Calculated properties

We ran PBE0@PBE on MgH2MoO5 in P-1 and found that its calculated band gap is 6.64 eV.